With rev-vdW-DF2, we obtain for TlInAl$_{2}$Br$_{8}$ (space group P$\bar{1}$) a mixing energy relative to TlAlBr$_{4}$ and InAlBr$_{4}$ in the C2/m structure of 0.090 meV per atom.